First-principles data

When the scandium aluminum oxide ScAlO3 [Pna21] is calculated with r²SCAN, the ε_∞ (r2SCAN) is 3.65.